Calculations on a (100) slab of ZrSnO4 (I-4m2, tetragonal) (9.9 Å thick film) with DFT-PBEsol yield an electron affinity of 4.14 eV.
Calculations on cadmium on the indium site in Pt7In (Fm-3m, cubic) (1 of 8 replaced) with DFT-r2SCAN yield a length of lattice vector a of 7.953 Å, a mean dopant-site bond length (CN = 12) of 2.816 Å and a relative change in volume per atom of -0.097 %.
With PET-OMat-S (machine-learned potential), we obtain for Cd5SSeTe3 (Cm) an incompressibility of 39 GPa.
Calculations on a (100) slab of ZnInNO (Pca21, orthorhombic) (5.9 Å thick film) with DFT-HSE06 yield an electron affinity of 3.94 eV.
With DFT-PBEsol, we obtain for the (010) surface of Cd3Zn2SeTe4 (Imm2) (8.8 Å film) a surface energy per unit area of 0.30 J/m^2.
Calculations on As substituting for Nb in Nb3S4 (P63/m) (1 in 12) with DFT-r2SCAN yield a length of lattice vector a of 9.663 Å, a c-axis length of 3.394 Å, a mean dopant-site bond length (CN = 8) of 2.767 Å and a relative change in volume per atom of 1.171 %.
With HSEsol, we obtain for a (010) slab of Be2HgZnS4 (Cm, monoclinic) (7.3 Å thick film) a calculated minimum vertical band gap of 3.300 eV.
Calculations on In5AlP4As2 (P-4m2, tetragonal) with DFT (LDA) yield a calculated largest gap near EF of 0.306 eV and a calculated highest occupied to lowest unoccupied eigenvalue gap of 0.306 eV.
With DFT-PBEsol, we obtain for Ge5SeS5 (P1) a crystal density of 4.648 g/cm³, a ⟨dNN⟩ of 2.531 Å, a length of lattice vector a of 6.379 Å, a b-axis lattice constant of 6.401 Å, a c-axis length of 6.440 Å and an average distance between Se and its 5 nearest neighbours of 2.680 Å.
Calculations on Ba2CoZnN (P4/mmm, tetragonal) with DFT-r2SCAN yield a N(E) within ~0.4 eV of EF of 0.596 states/eV per atom.
Calculations on BaHSeI (Cmc21, orthorhombic) with r2SCANh yield a calculated VBM–CBM gap of 4.32 eV.
Calculations on strontium on the scandium site in La2ScAlO6 (P21/c, monoclinic) (1 of 4 replaced) with PET-OMat-S (machine-learned potential) yield a substitution energy of 5.12 eV.